DFT results

As₂BaO₈V (C2/m) was studied in CHGNet 0.3.0 (machine-learned potential), where its lowest optical phonon frequency at Γ (imaginary shown as negative) equals 32.80 cm-1.